DFT results

Q: What does DFT-r2SCAN give for a pair made of a carbon-for-oxygen substitution and a lanthanum-for-hafnium substitution in monoclinic hafnium(IV) oxide (on the O site with 4 Hf neighbours at a mean 2.20 Å, net spin 1 μB at charge -2 and 0 μB at charge -3, in a metastable form at charge -3) (remark: the pair isn't bound at some charges; the host also self-traps holes; such energies were too low in their lab check)?
A: The vertical photoluminescence energy for hole capture at charge -3 is 2.31 eV and the E_abs for hole photoemission to the valence band from q = -2 (vertical) is 4.09 eV.